DFT results

Mg2InSbN4 in Pmn2_1, (110) surface plane, outermost layer InN, subsurface MgN by r2SCAN -> specific surface energy 1.42 J m⁻²
K3Zr(SO4)F5·H2O in P2_1/c, (010) surface plane, outermost layer O (out of SO2), subsurface H, O, SO (out of SO2), H, O, O, 2 K, F, K, ZrF2, F, F, F, F, ZrF2, K, F, 2 K, O, O, H and SO2 by r2SCAN -> specific surface energy 0.27 J m⁻²
TlHgAsS3 in Cmce, (111) surface, ending in S over TlS by r²SCAN+rVV10 -> specific surface energy 0.35 J m⁻²
BaCoF5 in P2_12_12_1, (110) surface plane, outermost layer a half-occupied layer of F, subsurface F, F, 2 F and BaCoF2 by r²SCAN+U -> specific surface energy 0.36 J m⁻²
BaCaAu3 in Cmcm, (010) surface plane, outermost layer Ca, subsurface Au by r2SCAN -> specific surface energy 0.65 J m⁻²
Mg3WO6 in R-3, (11-20) surface plane, outermost layer a half-occupied layer of Mg, subsurface O by r2SCAN -> specific surface energy 1.24 J m⁻²
NdCoC2 in Cc, (010) surface plane, outermost layer C, subsurface NdCoC by r2SCAN -> specific surface energy 1.49 J m⁻²
Sc4P3S in Cmmm, (110) surface plane, outermost layer a half-occupied layer of PS, subsurface 2 Sc by r2SCAN -> specific surface energy 1.72 J m⁻²